DFT results

compound  symmetry  system  functional  remark  result
amorphous HfO2 with fluorine, reconstructed  -  recoil ejection of F from the surface, kick along the outward normal to the F atom, which has 2 F-Hf bonds to the surface and lies 1.66 Å below the highest atom, 1.19 nm² cell at 0 K, one trajectory after a recoil of 10.02 eV  r²SCAN molecular dynamics  a learned potential made the glass  normal component of the F kinetic energy after 55.55 fs 1.87 eV; normal component of the F kinetic energy after 68.13 fs 1.65 eV
a-InGaZnO (In:Ga:Zn = 1:2:1)  -  In atom (with a share of the trapped electrons; neighbours O at 2.07, 2.14 and 2.18 Å; nearest metal In at 2.84 Å; 3.03 Å from the defect) at interstitial H (charge -1; as a hydroxyl; nearest metals Ga at 2.3 Å, Ga at 2.3 Å, Zn at 2.8 Å, Zn at 3.0 Å and In at 3.0 Å)  LAK on r²SCAN geometries  such values missed their lab check, which had only other elements; a learned potential made the glass; metals trap two of the electrons, and in HSE06 such forms are almost never as stable as charge +1; includes a lasting rearrangement of the glass  indium-115 quadrupolar coupling C_Q -348 MHz; quadrupole asymmetry parameter η 0.27
zinc-blende InP  F-43m  Ga on P's site, in its lowest form at each charge  HSE06 hybrid DFT  the same atoms are lower as another defect; the spin is unsure  elastic dipole P at charge +1, Fermi level at the valence band maximum, with P_ij = P δ_ij (positive for expansion of the host) 5.8 eV
cubic NaCl  Fm-3m  in tension along [111], other stresses relaxed  DFT (PBEsol)  -  true stress in tension at 1% strain 0.32 GPa; true stress in tension at 2.5% strain 0.79 GPa; true stress in tension at 5% strain 1.64 GPa; true stress in tension at 7.5% strain 2.52 GPa; true stress in tension at 10% strain 3.40 GPa; true stress in tension at 12.5% strain 4.29 GPa